Bi4SrBaS12 (C2/m) by SG4 (remark: doubtful: it includes the strain energy of another functional's geometry) → mixing energy relative to BaBi2S6 and SrBi2S6 in the P-31m structure 2.632 meV atom⁻¹